Simulation summary

crystal  symmetry  theory  shear modulus [GPa]  Young's modulus [GPa]
Sc4NbGe3  I4/mcm  LDA  55  143
C₂ScW  P6₃/mmc, #194  r²SCAN  60  167